First-principles data

tetragonal Ba3Lu2O6 (I4/mmm, #139) by MACE-MPA-0 (machine-learned potential) => bulk modulus 86 GPa
orthorhombic BaTl2S2Se2 (Cccm, #66) by MACE-MPA-0 (machine-learned potential) => bulk modulus 26 GPa
orthorhombic Mg3STe2 (Imm2, #44) by PET-MAD-S 1.6 (machine-learned potential) => bulk modulus 42 GPa
AgAlCl3Br (P1) by GGA-PBEsol => bulk modulus 6 GPa
orthorhombic NiCuAl (Imma, #74) by MACE-MPA-0 (machine-learned potential) => bulk modulus 122 GPa
monoclinic Ge4SnSi2C (Pm, #6) by MACE-MPA-0 (machine-learned potential) (remark: doubtful: it relaxed to a cell whose proportions differ from the given one's by over 8%) => bulk modulus 67 GPa
rhombohedral ordered Hg0.25Mg0.75S (R3m, #160) by PET-MAD-S 1.6+D3(BJ) (machine-learned potential) => bulk modulus 59 GPa
monoclinic CdBiSbF8 (Cm, #8) by rVV10 => bulk modulus 43 GPa
rhombohedral Na2ZnGeCl6 (R3, #146) by GGA-PBEsol => bulk modulus 15 GPa
orthorhombic ZnSiSbAs (I212121, #24) by GGA-PBEsol => bulk modulus 64 GPa
tetragonal Zr2Sn (I4/mcm, #140) by GGA-PBEsol => bulk modulus 112 GPa
cubic Cs2PtCl6 (Fm-3m, #225) by GGA-PBEsol => bulk modulus 12 GPa